At the PBEsol level, RuBi2FeO6 (C2/m) (remark: doubtful) shows a largest spin moment on one atom of 3.044 μB.
At the PBE+U level, Ag2CoSi2O6 (#43) shows a largest spin moment on one atom of 2.700 μB.
According to PBE+D3(BJ), VW2NbS8 (#156) (+2.25% equibiaxial strain in (0001), other strain components zero) has a largest spin moment on one atom of 0.819 μB, an energy relative to the unstrained cell of 13.98 meV/atom and a mean in-plane stress, positive in tension of 5.648 GPa.
At the r2SCAN level, Sr2FeSbO6 (#12) shows a largest spin moment on one atom of 4.110 μB.